GGA-PBE run on VCsTe3 (#194) finished: net magnetization = 0.00 μB per atom
r²SCAN run on Hf3Lu2Ca3O12 (#1) finished: formation energy from the elements = -3.67 eV/atom
r²SCAN run on HgMgSiTe4 (#82), NM calculation finished: volumetric mass density = 5.50 g/cm^3, atomization energy per atom = 2.66 eV/atom
r2SCAN+U run on Ba3VO6B (#14) finished: mean atomic volume = 16.4 A^3/atom
GGA-PBEsol run on LaB2O4Cl (#5) finished: theoretical direct gap Eg^dir = 4.42 eV
PBEsol+DMFT at 600 K run on NiO (#225), double counting: following, kelvin: 600 finished: magnetic-ion share of the DOS at whichever edge of that gap has the smaller share = 0.0 %
HSE06+D3 run on Cr2CCl2 (#164) finished: net magnetization = 0.00 μB per atom
r²SCAN run on Ni3Ta2Si Laves phase, NM calculation finished: mean atomic volume = 12.7 A^3/atom
r2SCAN+U+rVV10 run on Rb4Cr3Cl10 (P-1) finished: formation energy from the elements = -1.79 eV/atom
r2SCAN+U run on Fe3Cu4O12 (#204) finished: net magnetization = 0.00 μB per atom
r²SCAN run on FeCrP4 (#10) finished: mean atomic volume = 13.7 A^3/atom
r2SCANh run on TiMgBa3SiO8 (#8) finished: net magnetization = 0.00 μB per atom
r²SCAN run on CuBa2TlO5 (Tl-1201) finished: largest atom-resolved magnetic moment = 0.21 Bohr magnetons, spontaneous magnetization = 0.03 T, magnitude of the spin polarisation of the Fermi-level density of states = 71 %, energy by which FM order is favored over the best competing order = 1 meV per magnetic atom
r2SCAN+rVV10 run on FeSi-type OsSi finished: modulus of elasticity in shear = 90 GPa, E-modulus = 240 GPa
r²SCAN run on P2TeO4F6 (#43) finished: volumetric mass density = 2.78 g/cm^3, energy relative to competing phases = -8 meV per atom, atomization energy per atom = 4.32 eV/atom
HSE run on MnBe2O3 (#36) finished: Heyd–Scuseria–Ernzerhof (HSE06) energy gap Eg = 4.38 eV
r²SCAN run on PtIrLa2As2 (#164) finished: theoretical band-gap energy = 0.00 eV
r²SCAN run on TiU2Be2N5 (#12) finished: volumetric mass density = 9.76 g/cm^3, energy relative to competing phases = 66 meV per atom, atomization energy per atom = 6.20 eV/atom, DOS at EF = 0.29 per eV per atom
r²SCAN run on NaYCu2O4 (P4/mmm) finished: formation energy from the elements = -1.89 eV/atom
vdW-DF-cx run on BiCaKI6 (#146) finished: volumetric mass density = 4.45 g/cm^3, energy relative to competing phases = 86 meV per atom
r²SCAN run on Rh3CoS8 (#148) finished: volumetric mass density = 5.60 g/cm^3, atomization energy per atom = 4.22 eV/atom, DOS at EF = 0.469 per eV per atom
HSEsol run on Cu3K3P2 (#166) finished: theoretical direct gap Eg^dir = 2.02 eV, volumetric mass density = 3.36 g/cm^3, energy relative to competing phases = -55 meV per atom
GGA-PBE run on ZnMg2Gd6 (#139) finished: volumetric mass density = 6.72 g/cm^3, energy relative to competing phases = 16 meV per atom, atomization energy per atom = 3.02 eV/atom, DOS at EF = 1.21 per eV per atom
r²SCAN run on Pd3Li (#221) finished: formation energy from the elements = -0.25 eV/atom
GGA-PBE run on Tc2CeP2 (#139) finished: volumetric mass density = 7.83 g/cm^3, energy relative to competing phases = -43 meV per atom, atomization energy per atom = 5.96 eV/atom, DOS at EF = 0.98 per eV per atom
GGA-PBE run on Al3Pt3Hf2 (#194) finished: mean atomic volume = 16.7 A^3/atom
r²SCAN run on rock-salt LaAs finished: theoretical band-gap energy = 0.08 eV
HSEsol run on BiAgTe2 (#154) finished: net magnetization = 0.00 μB per atom
r²SCAN run on WTa2GeC (#63) finished: formation energy from the elements = -0.33 eV/atom
r2SCAN+rVV10 run on AlCsCl4 (#88) finished: volumetric mass density = 2.57 g/cm^3, energy relative to competing phases = 29 meV per atom, atomization energy per atom = 3.74 eV/atom
r2SCAN+rVV10 run on TlRbTe (#11) finished: net magnetization = 0.00 μB per atom
GGA-PBE run on WU2 (#191) finished: formation energy from the elements = 0.09 eV/atom